First-principles data

* a-HfO$_2$ with an OH site density of 6.7 sites/nm², reaction O-[C5H10F3Si]* + Hf(NMe2)4 → O-Hf(NMe2)3* + [C5H10F3Si]NMe2 (Hf(NMe2)4 = tetrakis(dimethylamido)hafnium) at a full inhibitor layer of (dimethylamino)dimethyl(3,3,3-trifluoropropyl)silane (bound by SiMe2(C2H4CF3)(NMe2) + H* → SiC5H10F3* + C2H7N; 1.7 per nm²), 1.19 nm² slab cell, gas phase at 10 Pa: transition-state theory on rev-vdW-DF2//r2SCAN+rVV10 (remark: not checked against measurements; an unconfirmed saddle; one patch of a glass that a learned potential made; other bonds change too; with estimated vibrations) log10 of the net rate per site in s⁻¹, ignoring competing reactions (150 °C) -17.6, log10 of the net rate per site in s⁻¹, ignoring competing reactions (250 °C) -15.8, log10 of the net rate per site in s⁻¹, ignoring competing reactions (350 °C) -14.7
* bare (100) face of TiN, reaction NiCp2 → Ni(C5H5)* + C5H5* (NiCp2 = bis(cyclopentadienyl)nickel) at a full inhibitor layer of aniline (bound by aniline → C6H6N* + ½ H2; 4.5 per nm²), less one molecule per cell,, 1.78 nm² slab cell, gas phase at 10 Pa: transition-state theory on optB88-vdW//r2SCAN+rVV10 (remark: not checked against measurements; from a constrained structure, not a true saddle; the final products' energy is unknown; with estimated vibrations) log10 of the net rate per site in s⁻¹, ignoring competing reactions (150 °C) -32.0, log10 of the net rate per site in s⁻¹, ignoring competing reactions (250 °C) -25.9, log10 of the net rate per site in s⁻¹, ignoring competing reactions (350 °C) -21.7
* clean Ru(0001) surface, reaction C2F3O2* + H2 → CF3COOH + H* at a full inhibitor layer of CF3COOH (bound by CF3COOH → C2O2F3* + ½ H2; 6.3 per nm²), 1.57 nm² slab cell, gas phase at 10 Pa: transition-state theory on optB88-vdW//r2SCAN+rVV10 (remark: r2SCAN+rVV10 missed its lab check on layers' densities and losses; the loss may only thin the layer) log10 of the net rate per site in s⁻¹, ignoring competing reactions (150 °C) -3.7, log10 of the net rate per site in s⁻¹, ignoring competing reactions (250 °C) -2.5, log10 of the net rate per site in s⁻¹, ignoring competing reactions (350 °C) -1.7, log10 of the net rate per site in s⁻¹, ignoring competing reactions (450 °C) -1.1
* a-Al$_2$O$_3$ (F coverage: 7.2 nm⁻²), reaction [C5H15NSi]* + HfCl4 → [C5H15NSi]·HfCl4 at a full inhibitor layer of (dimethylamino)trimethylsilane (bound by SiMe3(NMe2) → SiMe3(NMe2)*; 0.9 per nm²), 1.11 nm² slab cell, gas phase at 10 Pa: transition-state theory on rev-vdW-DF2//r2SCAN+rVV10 (remark: not checked against measurements; one patch of a glass that a learned potential made; the slab has a lower form; with estimated vibrations) log10 of the net rate per site in s⁻¹, ignoring competing reactions (150 °C) -15.4, log10 of the net rate per site in s⁻¹, ignoring competing reactions (250 °C) -12.5, log10 of the net rate per site in s⁻¹, ignoring competing reactions (350 °C) -10.6
* amorphous SiO2 with 4.1 OH per nm², reaction [C8H18O3P]* + Ru(tmm)(CO)3 → [C8H18O3P]Ru(tmm)(CO)2* + CO (Ru(tmm)(CO)3 = tricarbonyl(trimethylenemethane)ruthenium) at a full inhibitor layer of octylphosphonic acid (bound by OctPO3H2 + OH* → PC8H18O3* + H2O; 4.1 per nm²), 1.45 nm² cell, gas at 10 Pa: transition-state theory on optB88-vdW//r2SCAN+rVV10 (remark: not checked against measurements; from a constrained structure, not a true saddle; one patch of a glass that a learned potential made; the final products' energy is unknown; the slab has a lower form; with estimated vibrations) log10 of the net rate per site in s⁻¹, ignoring competing reactions (150 °C) -45.5, log10 of the net rate per site in s⁻¹, ignoring competing reactions (250 °C) -37.1, log10 of the net rate per site in s⁻¹, ignoring competing reactions (350 °C) -31.4
* bare W(110), reaction Ta(NtBu)(NMe2)3 → C10H26N4Ta* + H* (by C-H scission; Ta(NtBu)(NMe2)3 = (tert-butylimido)tris(dimethylamido)tantalum) at a full inhibitor layer of butanethiol (bound by BuSH → C4H9S* + ½ H2; 6.1 per nm²), less one molecule per cell,, 1.48 nm² cell, gas at 10 Pa: transition-state theory on r2SCAN+rVV10 (remark: not checked against measurements; from a constrained structure, not a true saddle; the final products' energy is unknown; the reference layer relaxed to a lower form; with estimated vibrations) log10 of the net rate per site in s⁻¹, ignoring competing reactions (150 °C) -33.0, log10 of the net rate per site in s⁻¹, ignoring competing reactions (250 °C) -28.0, log10 of the net rate per site in s⁻¹, ignoring competing reactions (350 °C) -24.6
* bare Mo(110), reaction MoO2Cl2 → MoO2Cl* + Cl* at a full inhibitor layer of (dimethylamino)dimethyl(3,3,3-trifluoropropyl)silane (bound by SiMe2(C2H4CF3)(NMe2) → SiC7H15NF3* + ½ H2; 2.0 per nm²), less one molecule per cell,, 1.54 nm² cell, gas at 10 Pa: transition-state theory on r2SCAN+rVV10 (remark: not checked against measurements; the product can fall back, so it assumes a further step that takes 1 s; with estimated vibrations) log10 of the net rate per site in s⁻¹, ignoring competing reactions (250 °C) -1.2, log10 of the net rate per site in s⁻¹, ignoring competing reactions (400 °C) -0.9, log10 of the net rate per site in s⁻¹, ignoring competing reactions (550 °C) -0.7
* clean Cu(111) surface, reaction AlCl3 → AlCl2* + Cl* at a full inhibitor layer of aniline (bound by aniline → C6H6N* + ½ H2; 5.4 per nm²), 1.48 nm² slab cell, gas phase at 10 Pa: transition-state theory on optB88-vdW//r2SCAN+rVV10 (remark: not checked against measurements; an inhibitor lifts off the surface, over an unknown barrier; from a constrained structure, not a true saddle; includes a rearrangement of the surface; the product can fall back, so it assumes a further step that takes 1 s; the top may be a constrained point on the way into the layer; with estimated vibrations) log10 of the net rate per site in s⁻¹, ignoring competing reactions (150 °C) -5.6, log10 of the net rate per site in s⁻¹, ignoring competing reactions (250 °C) -6.8, log10 of the net rate per site in s⁻¹, ignoring competing reactions (350 °C) -7.6
* native oxide of tungsten, modeled as amorphous WO$_3$ with 4.1 OH per nm², reaction MoO2(acac)2 → MoO2(acac)* + acac* (MoO2(acac)2 = bis(acetylacetonato)dioxomolybdenum), 1.46 nm² slab cell, gas phase at 10 Pa: transition-state theory on HSE06-D3(BJ)//r2SCAN+rVV10 (remark: r2SCAN+rVV10 missed its lab check on sticking probabilities; a higher saddle may lie on the way; an approximate top, which may be no true saddle; one patch of a glass that a learned potential made; the product can fall back, so it assumes a further step that takes 1 s; with estimated vibrations) log10 of the net rate per site in s⁻¹, ignoring competing reactions (150 °C) 1.7, log10 of the net rate per site in s⁻¹, ignoring competing reactions (250 °C) -1.0, log10 of the net rate per site in s⁻¹, ignoring competing reactions (350 °C) -3.7, log10 of the net rate per site in s⁻¹, ignoring competing reactions (450 °C) -5.6
* amorphous Si3N4 with 4.3 NH2 and 4.3 NH per nm², reaction [C6H5O]* + MoCl5 → Cl* + [C6H5O]MoCl4 at a full inhibitor layer of phenol (bound by phenol → C6H5O* + H*; 1.7 per nm²), less one molecule per cell,, 1.16 nm² cell, gas at 10 Pa: transition-state theory on r2SCAN+rVV10 (remark: not checked against measurements; from a constrained structure, not a true saddle; its edge-sharing tetrahedra may be unusually reactive; its electronic state is in doubt; one patch of a glass that a learned potential made; the slab has a lower form; with estimated vibrations) log10 of the net rate per site in s⁻¹, ignoring competing reactions (250 °C) -11.9, log10 of the net rate per site in s⁻¹, ignoring competing reactions (400 °C) -9.6, log10 of the net rate per site in s⁻¹, ignoring competing reactions (550 °C) -8.3